## strontium tungsten oxide (Sr₃WO₆) (space group P2₁/c)
py-sc-fermi, on r²SCAN's energies with HSE06's band edges results
common logarithm of the number of conduction electrons per cubic centimetre at 300 K: 8.5
EC − EF at 300 K: 0.66 eV
log₁₀ ND (dissolved donors, cm⁻³): 19.3

## schafarzikite-type ZnSb₂O₄
py-sc-fermi, on r²SCAN's energies with HSE06's band edges results
common logarithm of the number of conduction electrons per cubic centimetre at 300 K: 8.0
EC − EF at 300 K: 0.73 eV
log₁₀ ND (dissolved donors, cm⁻³): 20.6